{"formula": "ZnVAlO4", "sg": "No. 74", "xc": "DFT-HSE06", "formation energy [eV/atom]": -2.6}
{"formula": "NaInSiO4", "sg": "No. 82", "xc": "RPA@r2SCAN", "formation energy [eV/atom]": -2.3}
{"formula": "HfV2Rh9", "sg": "No. 164", "xc": "SevenNet-0 (machine-learned potential)", "formation energy [eV/atom]": -0.5}
{"formula": "In2GaAl2N5", "sg": "R3m", "xc": "SevenNet-0 (machine-learned potential)", "formation energy [eV/atom]": -0.6}
{"formula": "Ni3Si", "sg": "No. 221", "xc": "r2SCAN+rVV10", "formation energy [eV/atom]": -0.5, "experimental value": "formation enthalpy -149.1 kJ/mol (298 K)"}
{"formula": "MgAgCuIn", "sg": "F-43m", "xc": "DFT (LDA)", "formation energy [eV/atom]": -0.1}
{"formula": "In4NAs3", "sg": "No. 25", "xc": "DFT-HSE06", "formation energy [eV/atom]": -0.1}
{"formula": "ordered Rb0.5K0.5Sr0.25Ca0.75Sb", "sg": "No. 42", "xc": "r2SCAN+D3(BJ)", "remark": "doubtful: it includes the strain energy of another functional's geometry", "formation energy [eV/atom]": -1.0}
{"formula": "ordered Mg0.25Zn0.75O", "sg": "No. 115", "xc": "DFT-PBEsol", "formation energy [eV/atom]": -1.8}
{"formula": "Cu2ScInW4O16", "sg": "C2", "xc": "rMS-RPBEl", "remark": "doubtful: it includes the strain energy of another functional's geometry", "formation energy [eV/atom]": -1.8}
{"formula": "ordered Sc3Si0.5Ge0.5C", "sg": "No. 225", "xc": "TPSS", "formation energy [eV/atom]": -0.8}
{"formula": "AgLiHgSiTe4", "sg": "No. 82", "xc": "AM05", "remark": "doubtful: it includes the strain energy of another functional's geometry", "formation energy [eV/atom]": -0.2}
{"formula": "NdRuSi3", "sg": "No. 107", "xc": "SevenNet-0 (machine-learned potential)", "formation energy [eV/atom]": -0.7}
{"formula": "Ba2BiTaO6", "sg": "No. 12", "xc": "vdW-DF-cx", "remark": "doubtful: it includes the strain energy of another functional's geometry", "formation energy [eV/atom]": -2.9}
{"formula": "YCuSe2", "sg": "No. 12", "xc": "MS1", "remark": "doubtful: it includes the strain energy of another functional's geometry", "formation energy [eV/atom]": -1.3}
{"formula": "ZnZr6Sn", "sg": "No. 187", "xc": "DFT-PBEsol", "formation energy [eV/atom]": -0.3}
{"formula": "NiPtCu8", "sg": "No. 10", "xc": "DFT-r2SCAN", "formation energy [eV/atom]": 0.0}
{"formula": "ordered SnS0.8Te0.2", "sg": "No. 166", "xc": "DFT-PBEsol", "formation energy [eV/atom]": -0.4}
{"formula": "ordered CdS0.25Se0.5Te0.25", "sg": "No. 160", "xc": "DFT-HSE06", "remark": "doubtful: it includes the strain energy of another functional's geometry", "formation energy [eV/atom]": -0.5}
{"formula": "ordered Ba2ZnSb1.5P0.5", "sg": "No. 8", "xc": "r2SCAN+rVV10", "formation energy [eV/atom]": -1.1}
{"formula": "RbReCl6", "sg": "No. 148", "xc": "PET-OMat-S (machine-learned potential)", "formation energy [eV/atom]": -1.2}
{"formula": "ordered PbSe0.5S0.25Te0.25", "sg": "No. 6", "xc": "PET-OMat-S (machine-learned potential)", "formation energy [eV/atom]": -0.4}
{"formula": "GaGeSb", "sg": "No. 166", "xc": "PBEsol+D3(BJ)", "remark": "doubtful: it includes the strain energy of another functional's geometry", "formation energy [eV/atom]": 0.0}
{"formula": "Sb2AlAs3", "sg": "No. 164", "xc": "DFT-r2SCAN", "formation energy [eV/atom]": 0.0}